{"formula": "TaWN2", "sg": "P3m1", "case": "(11-20) surface, 9.1 Å film", "xc": "vdW-DF2", "E_vac − EF [eV]": 4.2}
{"formula": "TiCrN2", "sg": "P4/mmm", "case": "(110) face, 4.2 Å thick layer", "xc": "PBE", "E_vac − EF [eV]": 3.2}
{"formula": "CoNiGeSi", "sg": "Pmn21", "case": "(010) face, 16.0 Å thick layer", "xc": "PBEsol", "E_vac − EF [eV]": 4.8}
{"formula": "PtGe2", "sg": "Pnnm", "case": "(010) face, 12.4 Å thick layer", "xc": "PBEsol", "E_vac − EF [eV]": 4.6}
{"formula": "SbNbS4", "sg": "P2/m", "case": "sheet, 2 layers", "xc": "r²SCAN+D3(BJ)-ATM+SOC", "E_vac − EF [eV]": 5.7}
{"formula": "InGaSSe", "case": "Cd substituting for In in a sheet, 1 in 9", "xc": "PBEsol", "remark": "doubtful", "E_vac − EF [eV]": 6.1}
{"formula": "Pt2AgZn", "sg": "P4/mmm", "case": "(110) surface, 4.0 Å film", "xc": "r2SCAN", "E_vac − EF [eV]": 5.1}
{"formula": "PtNiGe2", "sg": "Pmn21", "case": "(100) surface, 7.2 Å film", "xc": "PBE", "E_vac − EF [eV]": 4.7}
{"formula": "bulk Janus 3R-MoSSe", "case": "2D sheet, 4 ML", "xc": "PBE+D3(BJ)", "remark": "doubtful", "E_vac − EF [eV]": 3.6}
{"formula": "Pt2Ni3Cu", "sg": "P2/m", "case": "(001) surface, 12.5 Å film", "xc": "PBEsol", "E_vac − EF [eV]": 5.4}
{"formula": "RhCo", "sg": "P63/mmc", "case": "(10-10) face, 9.2 Å thick layer", "xc": "PBE", "E_vac − EF [eV]": 4.8}
{"formula": "CuSnO2", "sg": "P4mm", "case": "2D sheet, 3 ML", "xc": "rev-vdW-DF2", "remark": "doubtful", "E_vac − EF [eV]": 5.3}
{"formula": "ScTiCN", "sg": "R3m", "case": "(11-20) face, 7.8 Å thick layer", "xc": "PBE", "E_vac − EF [eV]": 3.7}
{"formula": "Mg3STe2", "sg": "P-3m1", "case": "(11-20) surface, 6.0 Å film", "xc": "WC", "E_vac − EF [eV]": 4.6}
{"formula": "GaNbS2Se2", "sg": "Pm", "case": "sheet, 2 layers", "xc": "PBE+D3(BJ)", "remark": "doubtful", "E_vac − EF [eV]": 5.6}
{"formula": "FeCoPt", "sg": "Imm2", "case": "(100) face, 5.3 Å thick layer", "xc": "RPBE", "E_vac − EF [eV]": 4.4}
{"formula": "LiFeAs", "sg": "P4/nmm", "case": "(100) surface, 7.5 Å film", "xc": "r²SCAN+rVV10", "remark": "doubtful", "E_vac − EF [eV]": 4.2}
{"formula": "Fe", "case": "(001) film, about 13 Å thick, with Ta for the outermost Fe", "xc": "PBEsol", "E_vac − EF [eV]": 4.9}
{"formula": "MoGeSi", "sg": "I4mm", "case": "(110) face, 11.5 Å thick layer", "xc": "BLYP", "E_vac − EF [eV]": 3.8}
{"formula": "MnWSi2", "sg": "Amm2", "case": "(010) surface, 9.0 Å film", "xc": "PBE", "remark": "doubtful", "E_vac − EF [eV]": 4.6}
{"formula": "TaWMo", "sg": "P3m1", "case": "(11-20) face, 9.1 Å thick layer", "xc": "rev-vdW-DF2", "E_vac − EF [eV]": 4.9}
{"formula": "face-centered cubic Pd", "case": "(001) face, 3.9 Å thick layer", "xc": "PBEsol", "E_vac − EF [eV]": 5.2, "expt.": "Pd (fcc, Fm-3m): work function = 4.97 eV (photoelectric)"}
{"formula": "Nb3S4", "sg": "P63/m", "case": "(0001) face, 8.4 Å thick layer", "xc": "PBEsol", "E_vac − EF [eV]": 4.4}
{"formula": "YSc4N5", "sg": "C2/m", "case": "(100) surface, 4.6 Å film", "xc": "PBE", "E_vac − EF [eV]": 3.8}